Computed values

r²SCAN run on Co3SeSi2S (R3m) finished: density of states within about 0.2 eV of the Fermi level = 0.267 states/eV per atom, spin polarisation near the Fermi level = 92.15 %, largest spin moment on one atom = 0.388 μB
GGA-PBEsol run on CaHgBiF (P4/nmm), on the lattice of CaCdBiF finished: density of states within about 0.2 eV of the Fermi level = 0.166 states/eV per atom